tetragonal Mn1 Sb2 Tb1 in P4/nmm, No. 129, +2.4% biaxial strain in the (001) plane by r²SCAN (remark: doubtful: the cells may be in different spin or electronic states, so their differences needn't come from the stated change) → strain energy -27.25 meV per atom
tetragonal Ir1 Mg1 Sc2 in P4/mmm, No. 123 by r²SCAN → mean density of states in a window of roughly ±0.2 eV centred on E_F 0.534 states/eV per atom, mean carrier speed at the Fermi energy 4.354 10⁵ m/s, G_Hill 37.09 GPa, VRH-averaged elastic modulus E 95.00 GPa, C11 156.7 GPa, C12 23.39 GPa
cubic Co1 Fe1 Ge1 Re1 in F-43m, No. 216 by HISS → calculated energy gap 0.00 eV
triclinic Cu1 O7 S2 in P-1, No. 2, at 3 GPa by B3PW91 → magnetic moment 0.10 μ_B/atom